Simulation summary

DFT-r2SCAN gives Co at the coincidence interface of Cu(111) with cubic (3C) SiC(111) terminated by Si (area per solute 0.72 nm², supercell with 13:9 surface cells, rotation angle 13.9°, in-plane strains in SiC of -1.4% and -1.4%) (remark: this method missed its lab check; an idealized interface, with no sites tried inside the SiC; the conductor would break within itself first) a Rice-Wang change in the work of separation per solute atom (negative if embrittling) (solute on the Cu fracture surface) of 0.27 eV and a change in the work of separation per area (solute on the Cu fracture surface) of 0.06 J/m². rev-vdW-DF2//r2SCAN+rVV10 predicts that the reaction O-H* + InMe3 → O-InMe2* + CH4 (first ligand exchange) on hydroxylated anatase TiO2(001) surface with a terminal OH density of 4.7 nm⁻² (slab model with a 1.28 nm² lateral cell) (remark: r2SCAN+rVV10 missed its lab check on barriers; other bonds change too) has a reverse barrier (from the adsorbed products) of 1.46 eV. DFT-r2SCAN predicts that tetragonal (P42/nmc) HfO2 with Ti on 6.25% of the cation sites (clamped to the polar phase's (111) plane at +2% biaxial strain, in its own lowest orientation, one quasi-random Hf30Ti2O64 cell) (remark: not checked against measurements; the tetragonal cell is distorted, and is tetragonal only on average) has a mean optical permittivity of 4.78. PBEsol ΔSCF on r2SCAN geometries predicts that the O–H complex (O_i–H_i) in alpha-Al2O3 (charge -1, atom: O with 4 Al at 1.82 to 1.99 Å and 3 O at 2.08 to 2.23 Å, part of the defect) (remark: such values missed their lab check) has a core-level O 1s binding-energy shift (relative to the perfect crystal) of -1.81 eV. transition-state theory on optB88-vdW//r2SCAN+rVV10 predicts that the reaction Mo(CO)6 → MoC6O6(NH2)* (in which the surface's Si-N bond parts, with what it took from the surface in brackets) at a full inhibitor layer of butylamine (bound by BuNH2 → C4H11N*; 1.7 per nm²) on non-crystalline Si3N4 with 4.3 surface NH2 and 4.3 surface NH per square nanometer (1.16 nm² supercell, gas pressure 10 Pa) (remark: not checked against measurements; its edge-sharing tetrahedra may be unusually reactive; one patch of a glass that a learned potential made; the product can fall back, so it assumes a further step that takes 1 s; the slab has a lower form; with estimated vibrations) has a log10 of the net rate per site in s⁻¹, ignoring competing reactions (150 °C) of -8.6, a log10 of the net rate per site in s⁻¹, ignoring competing reactions (250 °C) of -7.4 and a log10 of the net rate per site in s⁻¹, ignoring competing reactions (350 °C) of -7.5. r2SCAN on HSE06 geometries predicts that a substitutional Al impurity at the Zr site in HfZrO4 (Pc) (polar orthorhombic phase, Hf and Zr in alternate (001) planes, charge 0, spin 1/2, about C1 symmetry, nucleus: O with 2 Zr at 2.00 to 2.26 Å and 1 Hf at 2.13 Å, 2.68 Å from the atom with the most spin) (remark: a lower, rearranged state exists) has a quadrupole coupling eQVzz/h of ¹⁷O of 1.60 MHz and a net spin on the atom (in its Voronoi cell) of 0.065 electrons. HSE06 + Boltzmann transport with a constant relaxation time gives CsCl-type RuSi (geometry optimized at the r²SCAN level) (remark: the same calculation in r2SCAN missed its lab check on Hall coefficients for a constant mean free path; the mean Hall coefficient's sign depends on the scattering that is assumed) an ordinary weak-field Hall coefficient at 295 K (negative if electron-like) of -0.526 ×10⁻¹⁰ m³/C. r2SCAN ΔSCF gives Ge on Si's site next to a vacancy of Si in α-quartz SiO2 (P3221) (charge 0, atom: Si with 4 O at 1.62 to 1.65 Å, 3.6 Å from the defect) (remark: such values missed their lab check; the frozen core may make Si's shifts 10 to 20% too large) a core-level Si 2p binding-energy shift (relative to the perfect crystal) of 0.34 eV, an initial-state part of the Si 2p shift (relative to the perfect crystal) of 0.38 eV and a final-state (screening) part of the Si 2p shift (relative to the perfect crystal) of -0.04 eV. DFT-PBEsol predicts that interstitial C at the (211) twin boundary in C11b WSi2 (one impurity atom per 0.85 nm²) (remark: not checked against measurements) has a Rice-Wang change in the work of separation per solute atom (negative if embrittling) (solute left where the cleavage finds it) of -0.69 eV. PBEsol on r2SCAN geometries gives substitutional La solute on the Pt site at a coherent (111) twin boundary in Pt (Fm-3m) (remark: not checked against measurements) a segregation energy (on the site nearest the fault plane, negative if bound) of -0.186 eV and a segregation energy (on the lowest site near the fault, negative if bound) of -0.255 eV. transition-state theory on rev-vdW-DF2 on r2SCAN+rVV10 geometries gives one N2 molecule in phosphosilicate glass with one P to eight Si (modelled as Si32P4O74) (remark: not checked against measurements; the glass is a bond-switching model; uncertain by an order of magnitude or more; a real film may be far more permeable) a log10 of the permeability in mol/(m s Pa) (dilute gas, 25 °C, median over 5 cells) of -32.7, a log10 of the permeability in mol/(m s Pa) (dilute gas, 200 °C, median over 5 cells) of -26.3, a log10 of the permeability in mol/(m s Pa) (dilute gas, 400 °C, median over 5 cells) of -22.9 and a log10 of the permeability in mol/(m s Pa) (dilute gas, 900 °C, median over 5 cells) of -19.4. LAK + Boltzmann transport with a constant mean free path gives Li5Ni3N3 (P-62m) (geometry optimized at the r²SCAN level) (remark: the same calculation in r2SCAN missed its lab check; a component's sign depends on the scattering that is assumed; so anisotropic that a polycrystal's value can lie far from the mean; numerically unsure, as it hardly conducts in one direction) an ordinary weak-field Hall coefficient at 295 K (negative if electron-like) (field along a) of 0.087 ×10⁻¹⁰ m³/C, an ordinary weak-field Hall coefficient at 295 K (negative if electron-like) (field along c) of -16.1 ×10⁻¹⁰ m³/C and an ordinary weak-field Hall coefficient at 295 K (negative if electron-like) (averaged over directions) of -5.29 ×10⁻¹⁰ m³/C. DFT-r2SCAN gives monoclinic P21/c HfO2 (+2% biaxial strain relative to the polar phase's (001) plane, lowest-energy orientation for this phase) (remark: not checked against measurements) a shortest edge of the pseudocubic cell of 5.128 Å, a middle edge of the pseudocubic cell of 5.130 Å and a longest edge of the pseudocubic cell of 5.352 Å. rev-vdW-DF2 gives Cu(hfac) adsorbed on Al-terminated θ-CuAl2(001) (hfac: hexafluoroacetylacetonate) a net Bader charge on the adsorbate of -3.53 e, a work function change on adsorption (one adsorbate per 1.83 nm²) of 0.47 eV and a highest harmonic wavenumber of the adsorbate of 3008 cm-1. PBE0-D3(BJ)//ωB97X-D3(BJ) predicts that dissociative electron ionisation of an isolated OsO3F molecule into OsO3⁺, atomic fluorine and 2 outgoing electrons (remark: not checked against measurements) has a thermochemical threshold energy at 0 K of 13.91 eV. harmonic transition-state theory on rev-vdW-DF2 predicts that CH2C(C)CH* → CH2C(C)C* + H* on Ru(10-15) (remark: this method missed its lab check on barriers) has a log10 of the forward rate constant in s⁻¹ (200 °C) of 9.0, a log10 of the forward rate constant in s⁻¹ (300 °C) of 9.8, a log10 of the forward rate constant in s⁻¹ (400 °C) of 10.3 and a log10 of the backward rate constant in s⁻¹ (300 °C, per site at unit coverages) of 7.4. transition-state theory on optB88-vdW//r2SCAN+rVV10 (no better than guessing on published processes) predicts that the initial uptake of tetrakis(dimethylamido)hafnium after the inhibitor 3-hexyne (100 Pa; a full layer wherever it stays) on bare TiN(100) surface versus an amorphous HfO2 surface with 6.7 OH per nm² (10 Pa precursor partial pressure) (remark: r2SCAN+rVV10 missed its lab check on sticking probabilities; first steps on ideal surfaces, not a film's selectivity; one patch of a glass that a learned potential made; this approach missed its lab check on selectivity; uptake on TiN(100) is rough) has a log10 of the uptake rate on TiN(100) over that on HfO2 (150 °C) of -20.4, a log10 of the uptake rate on TiN(100) over that on HfO2 (250 °C) of -18.8 and a log10 of the uptake rate on TiN(100) over that on HfO2 (350 °C) of -17.6. r2SCAN on r2SCAN+rVV10 geometries gives a surface Ni atom (bonded to 6 Al and 4 Ni, and to As of the adsorbate; level with the adsorbate-free surface's top heavy atom) beside intact adsorbed AsH3 on bare NiAl (110) substrate (surface coverage 1.08 nm⁻²) (remark: at best metastable, as a reacted form is lower) a Bader charge of Ni (ground state) of -1.39 e and a Bader charge of Ni (with the core hole, counting its charge) of -0.61 e. scalar-relativistic CCSD(T) gives the N + Mg system (two neutral atoms in free space) (energy: CM frame, scattering: classical, potential: repulsive part, state: lowest found) (remark: not checked against measurements; less sure, as one determinant describes the pair poorly) a momentum-transfer cross section (at 100 eV) of 1.75 Å², a momentum-transfer cross section (at 300 eV) of 0.879 Å², a momentum-transfer cross section (at 1000 eV) of 0.373 Å² and a momentum-transfer cross section (at 3000 eV) of 0.135 Å². RPBE//rev-vdW-DF2 gives CH3CH_ads → CH3C_ads + H_ads on aluminum-terminated RuAl(100) (remark: not checked against measurements) a reaction energy (each species adsorbed separately) of 0.88 eV. r2SCAN+rVV10 gives wurtzite-structure AlN with 8.33% of its cation sites occupied by Lu ((0001) film under +1% biaxial strain, one quasirandom Al44Lu4N48 supercell, lowest of the unconstrained polarization-reversal paths found, 48 f.u. reversed) a volume per cation site (at the transition state) of 22.18 Å³, a c/a ratio (at the transition state) of 1.581 and a theoretical band gap (at the transition state) of 3.91 eV. HISS predicts that interstitial H near the Si3N4/GaN interfaces on both polar faces (a-Si3N4 on N-face GaN(000-1), interface 2, 1.8 Å into the Si3N4, q = +1: bonded to 1 N, q = -1: bonded to 1 Si) (remark: one site in one model; shallow levels aren't counted; its depth differs with its charge) has a stable charge with the Fermi level at the VBM of GaN of 1 e and a stable charge with the Fermi level at the CBM of GaN of -1 e. ωB97X-D3(BJ) predicts that gaseous α-terpinene⁺ (doublet, cation of: 1-isopropyl-4-methyl-1,3-cyclohexadiene) has a zero-point energy of 6.430 eV. HSE06 on r2SCAN geometries predicts that an O atom (bonded to 1 In, 1 Ga and 2 Zn; 3.70 Å from the defect) at interstitial H (charge +1; as a hydroxyl; nearest metals Zn at 2.5 Å, Ga at 2.5 Å, In at 2.6 Å, In at 3.4 Å and In at 3.4 Å) in amorphous InGaZnO4 (a-InGaZnO4) (remark: such values missed their lab check; a learned potential made the glass) has a quadrupole coupling C_Q of ¹⁷O of -1.71 MHz.